amorphous InGaZnO4 of low density (4.75 g/cm³), In atom (bonded to 5 O at 2.09 to 2.18 Å), defect-free, quenched sample 6 by r2SCAN (remark: such values missed their lab check, which had only other elements; a learned potential made the glass) -> ¹¹⁵In quadrupolar coupling constant C_Q 118 MHz, ηQ 0.39
α-cristobalite SiO2(101) slab terminated by 4.9 single Si–OH groups per nm² of surface, etch step (*O)3Si(SH) + HCl(g) → (*O)3SiCl + H2S(g) (HCl replacing SH), lateral cell size: 1.63 nm² by r2SCAN+rVV10 (remark: this method missed its lab check on barriers; a higher saddle may lie on the way; a lower path may exist; the saddle covers only a later part of the step) -> forward barrier from the adsorbed state 1.24 eV, ETS (relative to separated reactants) 0.88 eV, overall Ea (max. rise from any state to a later one, incl. desorption) 1.24 eV
the reaction TaH3Cp2* → TaH3(Cp)* + (Cp)* on Si-terminated TaSi2(10-12) by RPBE//rev-vdW-DF2 (remark: it probably has a faster way to split; DFT didn't follow the whole path) -> energy barrier for the surface reaction from the adsorbed initial state 0.96 eV, transition-state energy referenced to the vapour-phase reactant 0.94 eV
β-Si3N4(0001) surface terminated with 6.0 OH nm⁻² and 6.0 NH nm⁻², reaction O-H* + HfCp2Me2 → O-Hf(C5H5)2Me* + CH4 (HfCp2Me2 = bis(cyclopentadienyl)dimethylhafnium), 1.50 nm² periodic slab model by rev-vdW-DF2//r2SCAN+rVV10 (remark: r2SCAN+rVV10 missed its lab check on barriers; the slab has a lower form) -> activation energy Ea referenced to the adsorbed state 0.36 eV, apparent activation energy relative to the separated reactants -0.22 eV
gaseous Sc(SiMe3)Cl2⁻, doublet, anion of: dichloro(trimethylsilyl)scandium by ωB97X-D3(BJ) -> Sc Hirshfeld charge 0.18 e, Hirshfeld charge on the trimethylsilyl ligand -0.39 e, Hirshfeld (stockholder) charge of each Cl atom -0.40 e, Hirshfeld spin population ρ_spin(Sc) 0.94, Hirshfeld spin population on the trimethylsilyl ligand 0.03, Hirshfeld spin population per Cl atom 0.02
the gas-phase dissociative ionization e⁻ + acnac → CH3NCCHC(O)CH3 + CH3⁺ + 2 e⁻, parent molecule: the neutral radical of the 4-methylamino-3-penten-2-onato ligand by PBE0-D3(BJ)//ωB97X-D3(BJ) (remark: not checked against measurements) -> reaction threshold energy from thermochemistry at 0 K 11.68 eV
interstitial B at the Σ3 (112)[1-10] symmetric tilt grain boundary in fluorite CoSi2, most stable interstitial segregation site, A = 1.04 nm² per solute atom by r2SCAN (remark: not checked against measurements) -> energy change on segregation from an interstitial site in bulk CoSi2 (negative if energetically favourable) -1.50 eV
hydroxylated α-Al2O3(0001), with 15.3 bridging OH per nm², C atom (in C2H6AlO3; bonded to 2 H, O and Al) of the adsorbed product of the step O-AlMe2* + O3 → O-AlMe(CH2-OOOH)* (earlier: AlMe3 monomer binds at O-H and loses Me as CH4), coverage 0.73 per nm² by r2SCAN on r2SCAN+rVV10 geometries (remark: the product may have lower forms) -> ground-state QTAIM charge of C -0.12 e, QTAIM charge of C in the presence of the core hole, including the hole's charge -0.78 e, core-hole-induced increase in the adsorbate's Bader electron count (overestimates CT) 0.12
Ca-substituted polar orthorhombic HfO2 with Ca on 6.25% of cation sites and 3.12% of the O sites vacant to compensate it, fully relaxed, single Hf30Ca2O62 SQS by r2SCAN+rVV10 -> mean atomic charge of Ca from Bader analysis 1.58 e, mean atomic charge of Hf from Bader analysis 2.72 e, mean atomic charge of O from Bader analysis -1.37 e
the fifth intermediate in the aqueous cleavage of the Si-N bond of Si(NH2)F2-NHSiH3 (a cluster model of silicon nitride) by water (helped by H3PO4), 3 further explicit waters, etchant at 1 mol/L, associative path; at this point: adduct by ωB97M-V/SMD//B3LYP-D4 -> WBI of the Si–N bond to the leaving group 0.50, net atomic charge of the silicon centre from intrinsic atomic orbitals 1.95 e, leaving-nitrogen IAO charge -0.94 e, Wiberg bond index of the newly formed Si–O bond 0.79
cleavage of the Ga–As bond by aqueous OH⁻ in the Ga(OH)2(H2O)-AsH2 cluster model of GaAs, reactants plus 2 explicit H2O, etchant conc. 1 M, hydrolysis route by ωB97M-V/SMD//B3LYP-D4 (remark: this method missed its lab check; the change with temperature is unreliable; the metal has fewer neighbors than in many solids, so may react far more easily than its film; the metal may hold too few waters; ωB97M-V's barriers on metals are below measured ones) -> largest free energy barrier at 80 °C measured from the reactants or any preceding minimum 89.1 kJ mol⁻¹, log10 of the pseudo-first-order Eyring rate constant per bond in s⁻¹ at 80 °C and 1 mol/L etchant -0.3
diamond cubic Si (space group Fd-3m), Ge on Si's site, neutral by HSE06 (partly with r2SCAN force constants) + T-matrix (remark: not checked against measurements) -> phonon-scattering resonance frequency f_res 3.3 THz
gaseous Ir(C5Me5)⁻, quartet, anion of: (pentamethylcyclopentadienyl)iridium by ωB97X-D3(BJ) -> Ir(center)–C(ligand) distance 2.239 Å
MoN/o-ZrO2/MoN stack in short circuit ((111)-oriented Pca2_1 film, Mo-terminated (0001) electrodes), 6 cation layers thick, NiAs-type MoN strained to match the film, abrupt interfaces, single domain, polarization referenced to cubic fluorite by r2SCAN+rVV10 (remark: the same calculation in HSE06 missed its lab check; the film became distorted at an interface) -> n-type Schottky barrier with polarisation pointing away from the interface 1.26 eV, φBn at the interface where P points from the film into the electrode 1.05 eV, p-type Schottky barrier with polarisation pointing away from the interface 3.13 eV, hole Schottky barrier height with polarization pointing toward the interface 3.34 eV
clean, unfunctionalized surface of amorphous HfO2, (dimethylamino)trimethylsilane adsorbed, 1.19 nm² periodic slab model by transition-state theory on r2SCAN+rVV10 (remark: one patch of a glass that a learned potential made) -> Arrhenius parameter Ea of molecular desorption at 250 °C 1.66 eV, log10 of the pre-exponential for desorption of the adsorbed molecule without reaction, in s⁻¹, at 250 °C 19.0, lg(k_des/s⁻¹), molecular desorption, T = 150 °C -0.8, lg(k_des/s⁻¹), molecular desorption, T = 250 °C 3.0, lg(k_des/s⁻¹), molecular desorption, T = 350 °C 5.6, lg(k_des/s⁻¹), molecular desorption, T = 450 °C 7.4
reactant complex of the gas-phase abstraction Rh(Me-amd)(CO)2 + H → Rh(CH3NC(CH3)NCH2)(CO)2 + H2, doublet; Me-amd: N,N'-dimethylacetamidinate by PBE0-D3(BJ)//ωB97X-D3(BJ) (remark: not checked against measurements) -> enthalpy relative to the separated reactants at 298 K -107.3 kJ mol⁻¹
In2O3 (amorphous), O atom (bonded to 3 In at 2.07 to 2.12 Å), no defects, quench #1 by r2SCAN (remark: such values missed their lab check; a learned potential made the glass) -> ¹⁷O quadrupole coupling constant (C_Q) 5.55 MHz, ηQ 0.41
splitting of chemisorbed RuH(PF3)2 into adsorbed Ru(PF3)2 and a hydrogen adatom on Al-terminated RuAl(100) by optB88-vdW//rev-vdW-DF2 (remark: the same calculation in rev-vdW-DF2 missed its lab check) -> energy barrier for the surface reaction from the adsorbed initial state 0.93 eV
HfO2 on the In-terminated InP(001) surface, O atom (bonded to 3 Hf at 2.04 to 2.09 Å; 5.0 Å into the amorphous HfO2 from the interface) in a stack by HSE06 (remark: one small model of the interface) -> O IAO charge (ground state) -0.74 e
Y2Ni2Ga (space group Immm), r2SCAN structure, axes a < b < c by r2SCAN + spin-orbit coupling -> vF (Fermi-surface average) 4.58 ×10⁵ m/s
the reaction NO* → N* + O* on Ir(211) by optB88-vdW//rev-vdW-DF2 (remark: the same calculation in rev-vdW-DF2 missed its lab check; a much lower path may exist; no saddle was found on the path) -> ΔE_max of the proposed path vs. adsorbed reactant 1.10 eV
clean (110) facet of Mo, reaction C6H6N* + H2O → aniline + OH* at a full inhibitor layer of aniline (bound by aniline → C6H6N* + ½ H2; 2.6 per nm²), 1.54 nm² periodic slab model by rev-vdW-DF2//r2SCAN+rVV10 (remark: r2SCAN+rVV10 missed its lab check on layers' densities and losses) -> activation energy Ea referenced to the adsorbed state 1.31 eV, apparent activation energy relative to the separated reactants 1.06 eV, reaction energy to the adsorbed products, relative to the separated reactants 0.57 eV, net reaction energy with reactants and products at infinite separation 1.86 eV, ΔE, separated reactants → separated products, annealed surface 1.27 eV, reaction energy for desorption of the gaseous product 1.29 eV
atomic Cu adsorbed on Al-terminated θ-CuAl2(001) precovered with 9.6 Cl per nm², periodic surface cell of 1.46 square nanometres by optB88-vdW//rev-vdW-DF2 (remark: the same calculation in rev-vdW-DF2 missed its lab check on clean surfaces; the surface itself rearranges; the layer rearranges into a lower form than its reference; an adsorbed atom has sunk below the surface; an adsorbed state may be short-lived; may include a further rebuilding of the surface) -> formation energy referenced to solid Cu -0.18 eV, adsorption energy relative to that on the clean surface (positive = destabilized) -0.55 eV
gas-phase reaction InCp + H2O → In(OH) + CpH by CCSD(T)//PBE0-D3(BJ) (remark: not checked against measurements; the barrier from the reactants' complex may be much higher) -> enthalpy of activation, ΔH‡, at T = 298 K for a single step, with separated reactants as the zero of enthalpy 73.5 kJ mol⁻¹